Crystal; Space group; System; Method; Remark; Result
cubic AlRu; Pm-3m, #221; mode I cleavage on (311), cut between atomic planes 0.45 Å apart, with Ru outermost on one side and Al on the other; r2SCAN meta-GGA; r2SCAN probably overstates the clean faces' magnetism; largest atomic magnetic moment (rigidly separated, far apart) 1.01 μB
N on O's site near the interface of monoclinic HfO2(001) on amorphous SiO2; -; 0.5 Å into the monoclinic HfO2 from interface 2, at a site bonded to 2 Hf + 1 Si; TASK; "one site in one model; shallow levels aren't counted"; "stable charge with the Fermi level at the VBM of monoclinic HfO2 2 e; stable charge with the Fermi level at the CBM of monoclinic HfO2 -1 e"
Al(CH3)2Cl adsorbed on the (10-11) facet of Ni2Al3 with Al as the terminating layer; -; -; optB88-vdW//rev-vdW-DF2; the same calculation in rev-vdW-DF2 missed its lab check on binding energies; "harmonic free energy of adsorption at 10 Pa (200 °C) -0.38 eV; harmonic free energy of adsorption at 10 Pa (300 °C) -0.11 eV; harmonic free energy of adsorption at 10 Pa (400 °C) 0.17 eV"
outward diffusion of P at the Si-terminated tetragonal WSi2(112) surface; -; 1.2 P atoms/nm², from its most stable site 2.15 to 4.3 Å deep to that up to 2.15 Å deep; r2SCAN+rVV10 on rescaled rev-vdW-DF2 geometries; "not checked against measurements; metastable, as a structure with a displaced host atom lies over 1 eV lower; the saddle leads to a state with a displaced host atom; not the effective barrier, as the route passes a lower minimum that would trap the atom"; energy of the saddle point relative to the starting site (without zero-point energy) -0.01 eV
AlH(iPr-amd) adsorbed on Al-terminated NiAl(100); -; iPr-amd: N,N'-diisopropylacetamidinate; RPBE//rev-vdW-DF2; the same calculation in rev-vdW-DF2 missed its lab check; formation energy (against Al(s), CH4(g), NH3(g) and H2(g)) 7.27 eV
otherwise pristine Si(001)(2×1); -; reaction CH3* + H* → CH4(g) (recombinative desorption) at facing atoms of two dimer rows (Si-CH3 and Ge-H), 2.36 nm² cell; rev-vdW-DF2//r2SCAN+rVV10; "r2SCAN+rVV10 missed its lab check on barriers; a bare dimer is flat rather than buckled in some state; a spin crossing wasn't calculated; a structure isn't fully relaxed"; reverse barrier (from the adsorbed products) 0.85 eV
α-quartz SiO2; P3221; Zr on Si's site next to interstitial O, charge +1, spin 1/2, about C1 symmetry, nucleus: O with 1 O at 1.31 Å and 1 Si at 1.71 Å, 1.31 Å from the atom with the most spin; HSE06 hybrid DFT; -; "principal ¹⁷O hyperfine value (smallest in size) 23.2 MHz; principal ¹⁷O hyperfine value (middle in size) 27.1 MHz; principal ¹⁷O hyperfine value (largest in size) -154 MHz; core-polarization part of the isotropic ¹⁷O hyperfine coupling 47.4 MHz"
amorphous indium gallium zinc oxide with an atomic ratio of In:Ga:Zn = 3:2:1; -; "Ga atom (bonded to 5 O; 3.81 Å from the defect) at an O vacancy holding one H (charge -1; as H on metal; the missing O was bonded to 2 In, 1 Ga and 1 Zn; nearest metals Zn at 1.8 Å, Ga at 2.0 Å, In at 2.2 Å, In at 2.6 Å and In at 3.3 Å)"; r2SCAN meta-GGA; "such values missed their lab check; a learned potential made the glass; it may ionize in a larger cell; metals trap two of the electrons, and in HSE06 such forms are almost never as stable as charge +1; includes a lasting rearrangement of the glass"; "quadrupole coupling C_Q of ⁷¹Ga -18.0 MHz; field-gradient asymmetry η 0.73"
P-vacancy defect near the interface of a pseudomorphically strained In0.5Ga0.5P epilayer on GaAs(001); -; 3.5 Å into the In0.5Ga0.5P from interface 1, at a site bonded to 2 Ga + 2 In; HSE06 hybrid DFT; "one site in one model; one charge is only metastable; includes a wider rearrangement of the stack; this method missed its lab check"; "transition level above valence band of GaAs (-1/-2) 1.37 eV; transition level below conduction band of GaAs (-1/-2) -0.12 eV; transition level above valence band of In0.5Ga0.5P (-1/-2) 1.73 eV; transition level below conduction band of In0.5Ga0.5P (-1/-2) 0.03 eV"
Ti2N; P42/mnm; anti-rutile-type structure, in tension along [001], other stresses relaxed; r2SCAN meta-GGA; not checked against measurements; engineering tensile strain at the peak stress 27.5 %
hexagonal AlN; P63mc, #186; Na_Al at an (a+c)-type threading mixed dislocation, Burgers vector 1/3⟨11-23⟩, line along [0001], glide plane (1-100), lowest core structure found, one defect per 10.0 Å of line; dielectric-dependent r2SCAN hybrid on r2SCAN geometries; "the same calculation in r2SCAN missed its lab check in Si; may not be converged with the cell's size"; binding energy to the dislocation (positive if they attract, charge -2) 3.00 eV
interstitial Co in amorphous Al2SiO5; -; charge +3, mean over cells' lowest sites; r2SCAN meta-GGA; "this method missed its lab check; a learned potential made the glass; charge or spin leaves the guest in some cells"; distance from Co to its nearest atom 1.85 Å
a-Al2O3 on a-InGaZn4O7; -; "Al atom (bonded to 5 O at 1.82 to 1.92 Å; 4.6 Å from the defect's centre; 2.2 Å into the amorphous Al2O3 from the interface) at an O vacancy with added H (charge +3; 2.6 Å into the amorphous Al2O3 from the interface) in a stack"; r2SCAN ΔSCF on HSE06 geometries; "atoms' shifts narrowly missed their lab check; one small model of the interface; includes a wider rearrangement of the stack; atoms move off their sites; the passivant doesn't stay bonded at the defect; the frozen core made Al's shifts 12% off in test molecules"; core-level Al 2p binding-energy shift (relative to the same atom without the defect) 0.96 eV
β-phase Ga2O3 (C2/m) at a doping level of 1.6×10²¹ cm⁻³ (V substituting for 4.17% of the Ga atoms); -; periodic array of neutral dopants, site beside 6 O, at the undoped r2SCAN lattice, site symmetry m, no spin-orbit coupling; r2SCAN meta-GGA; not checked against measurements; "shift of the valence band edge on doping (aligned at the host's cores) -0.013 eV; spectral weight kept by the valence band edge 99 %; share of the valence band edge on V 0.1 %; spin splitting of the valence band edge (minority minus majority) 0.003 eV; shift of the conduction band edge on doping (aligned at the host's cores) 0.117 eV; spectral weight kept by the conduction band edge 97 %"
Pt3 supported on H-capped Si(111), with a single H atom per top-layer Si atom; -; lowest form found, including any reaction with the surface; r2SCAN+rVV10; it reacts with the surface, and a lower structure may well be missing; "shortest Pt-Pt distance within the cluster 2.90 Å; shortest distance to a surface Si atom 2.22 Å; adhesion energy against the free cluster frozen in this shape (positive if bound) 11.99 eV"
the reaction Si(CH3)2(CHCH2)* → Si(CH3)(CHCH2)* + CH3* on Al/Cu-terminated η2-CuAl(001) (axes b < c < a); -; -; rev-vdW-DF2; not checked against measurements; reaction energy (each species adsorbed separately) 0.20 eV
rutile MgF2; -; substitutional Bi impurity at the Mg site; r2SCAN with HSE06 band edges; a charge may not be stable; lowest stable charge -3 e
N vacancy with added H and F near the interface of Si3N4 on Si(001); -; 0.1 Å into the Si from interface 1; HSE06 hybrid DFT; one site in one model; "net spin moment (charge state 0) 1 μB; largest Hirshfeld spin of one atom, on Si (charge state 0) 0.49 μB"
hydroxylated m-ZrO2(-111) slab with 4.5 bridge-bonded OH per nm² of surface; -; Si atom (bonded to H and 3 Cl, and to 2 O of the surface) of intact adsorbed SiHCl3, coverage 0.75 per nm²; r2SCAN+rVV10; "at best metastable, as a reacted form is lower; a bond of the surface opens"; "bond length Si-H 1.51 Å; shortest bond length Si-Cl 2.13 Å; longest bond length Si-Cl 2.37 Å; bond length Si-O (to the surface) 1.77 Å; height above the adsorbate-free surface's top heavy atom 0.8 Å"
third transition state in the aqueous cleavage of the Si-Ge bond of Si(GeH3)3-GeH3 (a cluster model of SiGe) by F⁻ with NH4⁺; -; "3 further explicit waters, etchant at 1 mol/L, its parts already together, associative path; at this point: 2 H transfers"; ωB97M-V/SMD//B3LYP-D4; -; "intrinsic atomic orbital charge on the central Si 0.66 e; intrinsic atomic orbital charge on the leaving Ge -0.06 e"
niobium-doped cubic-phase SrTiO3 (Pm-3m) (Nb on 3.7% of Ti sites, 6.2×10²⁰ Nb atoms per cm³); -; periodic array of neutral dopants, at the undoped r2SCAN lattice, no spin-orbit coupling; LAK on r2SCAN geometries; "not checked against measurements; forms that distort the whole host were lower"; number of free electrons per dopant 1
cubic Cu; Fm-3m, #225; self-supporting film (orientation (100), thickness 1.07 nm), 6 atomic layers, with 7.8 Cl atoms/nm² adsorbed in an ordered layer on the top face, 300 K, current along [011]; r2SCAN meta-GGA; not checked against measurements; "ballistic conductance per width 9.25 G₀/nm; ballistic conductance per cross-sectional area 0.668 ×10¹⁵ S/m²; ratio to the bulk's ballistic conductance per area 0.569; ratio to the bulk's conductivity (at the same constant relaxation time) 0.469; ratio to the clean film's ballistic conductance (along the same crystal direction) 0.581"
4H-SiC; P63mc; Er on Si's site, 4H polytype, quasi-cubic (k) Si site, charge +1, 2 unpaired electrons, no free-carrier scattering, averaged over directions; r2SCAN + T-matrix and Boltzmann transport; "this method missed its lab check on dopants that give free carriers; the defect's scattering is probably a little low; leaves out scattering by the defect's spin or reorientation; rough, as its electronic state depends on the k-points; sensitive to a small gap between the defect's levels"; "threshold defect concentration (lowering the lattice thermal conductivity at 300 K by 10%) 1.4e+18 cm⁻³; threshold defect concentration (lowering the lattice thermal conductivity at 300 K by 50%) 2.9e+19 cm⁻³"
hydroxyl-terminated α-Al2O3(0001) (bridging OH, 15.3 nm⁻²); -; ordered monolayer of the aminosilane C15H33NSi (O-H* + R-SiMe2(NMe2) → O-SiMe2R* + HNMe2, R = undec-10-enyl), 3.41 molecules per nm², 2 per cell; rev-vdW-DF2; "this kind of calculation missed its lab check; such tilts were far too large"; mean tilt of the tails from the surface normal 46.5 degrees
amorphous In-Ga-Zn oxide (In:Ga:Zn = 1:3:6); -; "Zn atom (bonded to 4 O; 3.88 Å from the defect) at an O vacancy with one H 4.2 Å away (charge -1; as H on metal; the missing O was bonded to 1 Ga and 3 Zn; the metals nearest to the vacant site are Zn at 1.4 Å, Zn at 1.4 Å, Zn at 1.6 Å, Zn at 3.4 Å and Zn at 3.4 Å)"; HSE06 on r2SCAN geometries; "such values missed their lab check; a learned potential made the glass; metals trap two of the electrons, and in HSE06 such forms are almost never as stable as charge +1"; quadrupole coupling C_Q of ⁶⁷Zn 19.4 MHz
planar-constrained hexagonal h-AlN with 16.7% of the cations replaced by Zn and 16.7% by Hf; -; clamped to the wurtzite phase's (0001) plane at -1% biaxial strain, one quasi-random Al32Zn8Hf8N48 cell; DFT-LDA; not checked against measurements; energy relative to the wurtzite film 358.1 meV per formula unit
hexagonal WC; P-6m2, #187; substitutional Sb impurity at the C site; RPBE on r2SCAN geometries; not checked against measurements; solution energy (against bulk Sb and diamond) 8.65 eV
silicon- and carbon-doped cubic rocksalt AlN (8.33% of cation sites and 8.33% of anion sites, respectively); -; stress-free, one quasi-random Al44Si4C4N44 cell; DFT-LDA; not checked against measurements; lattice constant a 4.015 Å
Hf-site Nb near the a-HfO2/a-InGaZn4O7 interface; -; 0.8 Å into the amorphous HfO2 from interface 1, at a site bonded to 5 O, Fermi level at the VBM of amorphous InGaZn4O7, against bcc Nb and hcp Hf; HSE06 hybrid DFT; "one site in one model; includes a wider rearrangement of the stack; a hybrid's energy for a metal is a doubtful reference; not checked against measurements"; formation energy (charge +1) -1.26 eV
amorphous Ga-Zn oxide (Ga:Zn = 1:5); -; "H atom (neighbours Zn at 1.63 Å (which has 3 O), Zn at 1.68 Å (3 O); nearest O at 2.86 and 2.86 Å) at an O vacancy holding one H (charge +1; as H on metal; the missing O was bonded to 1 Ga and 2 Zn; nearest metals Zn at 1.7 Å, Zn at 1.9 Å, Ga at 2.4 Å, Zn at 2.8 Å and Zn at 2.8 Å)"; r2SCAN meta-GGA; "such values missed their lab check, which had only other elements; a learned potential made the glass"; "quadrupole coupling C_Q of ²H 0.065 MHz; field-gradient asymmetry η 0.43"
reaction CH3CH2I* → C2H5* + I* on Ru(0001) precovered with 1.3 DMPD per nm²; -; 1.59 nm² cell, dmpd: 2,4-dimethylpentadienyl; harmonic transition-state theory on RPBE//rev-vdW-DF2; "any barrier to entering the layer is left out; further bonds break past the saddle"; log10 of the reaction probability per collision from the gas (300 °C, if the layer doesn't block it) -2.8
clean Ni(111); -; "surface Ni atom (bonded to 9 Ni, and to S of the adsorbate; 0.1 Å above the adsorbate-free surface's top heavy atom; one of 2 alike) beside reacted EtSH (split into C2H5S (on Ni) and H (on Ni)), coverage 1.20 per nm²"; r2SCAN ΔSCF on r2SCAN+rVV10 geometries; "its lab check passed, but had no case like this; its calibration, in a metal, may not carry over; other products may be lower; about the mean of a spin-split line"; core-level Ni 2p3/2 binding energy (from the Fermi level, calibrated to one measured line) 852.10 eV